(1 1 0) La3SrTe4 surface (space group Cmmm, No. 65), top layer a half layer of SrLa, then 2 Te | r2SCAN+rVV10 | scalar surface stress ½ Tr f (positive if tensile): 0.2 N/m
(1 1 2) InFe2CuSe4 surface (space group I-42m, No. 121), top layer 3 Se, then Se, from the bulk band edges | HSE06 | conduction band minimum below the vacuum level: 4.64 eV
GeVTe3 (space group P-1, No. 2) | r2SCAN+rVV10 | depth of the monolayer conduction band minimum below the vacuum level: 4.98 eV | monolayer thickness excluding van der Waals radii: 3.54 Å | repeat distance per layer in the bulk: 6.81 Å | nearest atom-pair distance across the interlayer gap: 3.97 Å
(1 1 0) YBO2Te surface (space group Cmc21, No. 36), top layer Te, then Y, from the bulk band edges | r2SCAN | IP: 4.93 eV
(1 1 0) BeSiAsP surface (space group Cc, No. 9), top layer a half layer of As, then Be, from the bulk band edges | HSE06 | IP: 5.31 eV
MgBe2Te3 (space group Cc), interstitial H | r2SCAN+rVV10 with HSE06 band edges | (-1/+1) transition level above the valence band: 0.89 eV | (-1/+1) transition level below the conduction band: 1.87 eV
SrY2O4 (space group Pnma), (001) surface, ending in O over O and Sr | r2SCAN | E_surf: 1.04 J m-2
L10 PtNi (space group P4/mmm, No. 123), dilute-limit S incorporation | r2SCAN (remark: it replaces Pt; with a chemical potential of -0.22 eV for the replaced atom) | heat of solution with respect to the pure elemental solute: 1.08 eV